DFT results

At the r2SCAN+rVV10 level, NMe3 adsorbed on α-cristobalite SiO2(101) with 4.9 single silanols per nm² (intact molecule, surface coverage 0.61 nm^-2) shows a shortest O-H···N hydrogen bond length, from surface H to acceptor N of 1.54 Å and a largest C-N bond length change, adsorbed minus free molecule of 0.016 Å.